| Compound | Space group | System | Theory | Remark | Result |
|---|---|---|---|---|---|
| Ba3Pt7Cu2 | R-3m | neutral Ba vacancy (20-fold site), 36-atom cell | DFT-r2SCAN | - | electronic density of states near the Fermi level (within about 0.4 eV) 0.437 states/eV per atom |
| MgVO3 | Cmcm | (010) surface, 15.2 Å film | DFT (LDA) | - | maximum local spin moment 1.130 μB |
| RbH4VO2F4 | C2/c | neutral F vacancy (site 2 of 2), 24-atom cell | MS-PBEl | - | total magnetic moment per cell 5 μB; maximum local spin moment 2.548 μB |
| tetragonal Cu15In4 | P4/mmm | - | BLYP | doubtful: it includes the strain energy of another functional's geometry | formation energy from the elements 0.2 eV atom⁻¹ |
| TiPt2Al4 | R-3m | - | PBEsol+SOC | - | net spin moment 0.1 μB/atom |
| trigonal Al2C2Hf3V(11-20) surface | P3m1 | 7.9 Å film | DFT-PBEsol | - | electronic density of states near the Fermi level (within about 0.2 eV) 0.632 states/eV per atom; spin polarisation near the Fermi level 2.32 %; maximum local spin moment 0.541 μB |
| monoclinic Au2CuSn4(001) surface | C2/m | 5.9 Å film | DFT-r2SCAN | doubtful | electron work function 4.3 eV |
| Cr3Si-type Nb3Rh | - | Cd_Rh, 25% Cd | r²SCAN+rVV10 | - | electronic density of states near the Fermi level (within about 0.4 eV) 0.922 states/eV per atom |